Simulation summary

Q: What does r2SCAN give for rhombohedral Hf2Mn3SiH3 in #160?
A: The volume is 10.6 Å³/atom.

Q: What does r²SCAN+rVV10 give for orthorhombic BeGa2Te2 in #72?
A: The density is 5.16 g/cm³, the energy above competing phases is 344 meV/atom and the cohesive energy is 3.00 eV/atom.

Q: What does r2SCAN give for the (001) surface of VPd2 in C2/c?
A: The work function is 4.54 eV.

Task: estimate the r²SCAN+U result for rhombohedral Ni2ScNbO6 in #146.
Answer: energy of formation -2.49 eV/atom

Q: What does r2SCAN give for Cu2RuO6 in P1?
A: The largest atomic moment is 1.02 μB, the magnetisation is 0.00 T and the size of the spin polarisation at Fermi level is 6 %.

Task: estimate the r²SCAN+rVV10 result for rhombohedral Ga2SnTe(11-20) in #160.
Answer: surface energy 0.52 J/m2

Q: What does derived from r²SCAN and from the RPA on formation and cohesion (on r²SCAN's orbitals) give for tetragonal InSe in #139?
A: The excess of the RPA's formation energy over the functional's is 0.04 eV per atom.

Q: What does r2SCAN give for MnAu2Sn3 in P-4m2?
A: The volume is 23.3 Å³/atom.

Q: What does r2SCAN give for rhombohedral LuVN2 in #166?
A: The volume is 10.9 Å³/atom.

Q: What does r2SCAN give for MgZrWN4 in P-1 (no spin)?
A: The computed least direct gap is 1.95 eV.

Q: What does HSE06+D3 give for FeGa2S5 in Pmn21?
A: The computed band gap is 1.72 eV.

Q: What does r2SCAN give for the (01-12) surface of Sr2AgCdSnBi in P3m1?
A: The surface energy is 0.58 J/m2.

Task: estimate the the learned potential PET-MAD, at its own relaxed structure and not DFT's result for trigonal Bi2Pd3S6 in #164.
Answer: volume in a learned potential, at its own relaxed structure 22.58 Å³ per atom, formation energy in a learned potential, at its own relaxed structures -0.360 eV per atom and energy above rivals in a learned potential, at its own relaxed structures 94 meV per atom

Q: What does r²SCAN+rVV10 give for tetragonal GaTiAsO6 in #102?
A: The volume is 9.7 Å³/atom.

Q: What does r²SCAN+rVV10 give for GeV2S7 in P-1?
A: The energy of formation is -0.73 eV/atom.

Q: What does TASK give for monoclinic P2SeS4 in #15?
A: The computed excess of the least direct gap over the band gap in TASK is 0.14 eV.